Simulation summary

DFT-r2SCAN predicts that osmium diffusion by exchange with a vacancy in hexagonal vanadium nitride VN (No. 187) (replacing nitrogen, with a nitrogen-site vacancy as its partner) (remark: not checked against measurements; the host rearranges differently round the pair and the lone vacancy) has a solute-vacancy binding energy (positive if they attract) of 1.96 eV.

ωB97X-D3(BJ) gives the transition state of the gas-phase protolysis PtH(CH3)2Cp + H2 → PtH2(CH3)Cp + CH4 (singlet path) a Pt-C distance (breaking bond) of 2.24 Å, a Pt-C Mayer bond order (breaking bond) of 0.57, a H-H distance (breaking bond) of 1.03 Å, a H-H Mayer bond order (breaking bond) of 0.38, a Pt-H distance (forming bond) of 1.69 Å and a Pt-H Mayer bond order (forming bond) of 0.48.

PBEsol on r2SCAN geometries predicts that cobalt diffusion by exchange with a vacancy in orthorhombic nickel silicide Ni₂Si (No. 62) (Ni-substitutional, in a pair with V_Ni, axes chosen so that c > a > b) (remark: the same calculation in r2SCAN missed its lab check) has an activation energy of diffusion at a fixed vacancy concentration of 1.37 eV.

HSE06 on r2SCAN geometries gives an In atom (bonded to 5 O; 3.76 Å from the defect) at interstitial H (charge -1; as H on metal; nearest metals In at 1.8 Å, In at 2.1 Å, In at 2.3 Å, In at 2.8 Å and In at 3.5 Å) in In-Ga-O in the amorphous phase (In:Ga at. ratio 3:1) (remark: such values missed their lab check, which had only other elements; a learned potential made the glass; usually not the lowest form at this charge) a quadrupole coupling C_Q of ¹¹⁵In of 221 MHz.

RPBE on r2SCAN geometries predicts that Re-for-Cu substitution in amorphous Cu₅₀Zr₅₀ (averaged over sites) (remark: not checked against measurements; a learned potential made the glass) has a substitution energy (against bulk Re and bulk Cu) of 0.22 eV.

r2SCAN+rVV10 gives the band of the rock of CH3 bonded to Si (mixed with the antisymmetric Si-C stretch of CH3 bonded to Si; the 2nd highest in wavenumber of 3 such; 2 modes per cell) at the reacting site after the step O-H* + SiMe3(NMe2) → O-SiMe3* + HNMe2 on TiN(111), with a full layer of O in the places of the next N, and H on one O in three (0.9 nm² cell) (remark: such values missed their lab check in r2SCAN+rVV10; an idealized termination; the product may have lower forms) a harmonic wavenumber (intensity-weighted mean) of 775 cm-1 and a harmonic wavenumber with D in place of H of 637 cm-1.

PBEsol on HSE06 geometries predicts that the fluorine-silicon pair (F_O–Si_Hf) in ferroelectric orthorhombic HfO₂ (net charge 0, electron spin 1/2, host O site with 3 bonds to Hf averaging 2.10 Å, symmetry close to C1) (remark: this charge is never the stable one; the electron may be partly the host's own) has a net spin on all the F atoms of 0.04 electrons, a net spin on all the Hf atoms of 0.07 electrons, a net spin on all the O atoms of 0.33 electrons and a net spin on all the Si atoms of 0.56 electrons.

RPBE on rescaled rev-vdW-DF2 geometries predicts that Al-terminated Al₃Ti(110) with subsurface interstitial P (1.4 phosphorus atoms per nm², in the most stable of the sites lying up to 2.15 Å under the surface) (remark: the same calculation in rev-vdW-DF2 missed its lab check on pure metals; a host atom moved far off its site; metastable, as a structure with a displaced host atom lies over 1 eV lower) has an absorption energy (P taken from gaseous PH3 minus 3/2 H2, negative if exothermic) of 1.17 eV and an energy relative to P on the surface of 1.86 eV.

ωB97M-V/C-PCM//B3LYP-D4 predicts that the Si(NHSiH₃)F₂-NHSiH₃ + N(CH₃)₄⁺/OH⁻ reaction in water (Si–N cleavage, silicon nitride cluster model) (microsolvated by 3 additional H2O, c(preassociated etchant) = 1 mol/L, competing associative path, not the lowest path found) (remark: this method missed its lab check; the vibrations don't confirm a saddle; ωB97M-V's Si-N barriers are far below those from measured etch rates) has a Gibbs energy barrier at 25 °C (largest rise from the reactants or any minimum reached first) of 60.4 kJ/mol.

r2SCAN ΔSCF on r2SCAN+rVV10 geometries predicts that a surface O atom (bonded to Ga, and to Ti of the adsorbate; 0.1 Å below the adsorbate-free surface's top heavy atom) beside the adsorbed product of the step O-H* + TiCl4 → O-TiCl3* + HCl on GaAs(110) with one OH on each surface Ga atom and one H on each surface As atom (coverage 0.74 × 10¹⁴ cm⁻²) (remark: its lab check passed, but had no case like this; the surface is metastable, as it has a lower form; the product may have lower forms) has a core-level O 1s binding energy (from the vacuum level of the adsorbate-free surface, calibrated to one measured line) of 535.88 eV.

r2SCAN+rVV10//rev-vdW-DF2 gives the reaction NiCl* → Ni* + Cl* on Ni/Si-terminated NiSi(010) (axes b < a < c) (remark: this method puts whole depositions too far uphill) a reaction energy (each species adsorbed separately) of -0.20 eV.

transition-state theory on r2SCAN+rVV10 predicts that the reaction AsH2C(CH3)3(g) → AsHC(CH3)3* + H* (dissociative adsorption; AsHC(CH3)3 goes to the Ga atom and H to the Sb atom) at two bonded surface atoms (bare Ga and bare Sb) on clean GaSb(110) (1.58 nm² cell) (remark: this method missed its lab check on barriers) has a log10 of the rate constant of crossing the barrier in s⁻¹ (from the adsorbed state, 400 °C) of 4.0, a log10 of the rate constant of crossing the barrier in s⁻¹ (from the adsorbed state, 550 °C) of 5.7 and a log10 of the rate constant of crossing the barrier in s⁻¹ (from the adsorbed state, 700 °C) of 6.8.